- BaLa2Sc2O7 (P42/mnm): r2SCAN meta-GGA formation energy -3.69 eV/atom
- RhPt5Sn2 (I4mm): r2SCAN meta-GGA density 16.99 g/cm³, energy above competing phases -4 meV/atom, cohesive energy 5.44 eV/atom, states at Fermi level 0.48 per eV per atom
- LaMgIrSn2 (P4/nmm): r2SCAN meta-GGA volume 24.4 Å³/atom
- IrIn2 (Fm-3m): DFT (PBE) magnetic moment 0.00 μB/atom
- ZrSnSe3 (Pnma): r2SCAN+rVV10 magnetic moment 0.00 μB/atom
- LaCo2As2 (I4/mmm), (001) surface: RPBE adsorption energy of CH3 by RPBE 0.45 eV
- CsPt2P2 (I4/mmm), (103) surface plane: r2SCAN+rVV10 surface energy 0.42 J/m2
- ordered W0.8Mo0.2C (C2): r2SCAN meta-GGA formation energy -0.17 eV/atom